First-principles data

HSE06@PBE gives Al3GaPN3 [P63mc] a theoretical energy band gap of 2.11 eV.

GGA-PBEsol gives a (100) slab of rutile CrO₂ [P4₂/mnm] (t_film = 6.6 Å) a theoretical energy band gap of 0.00 eV.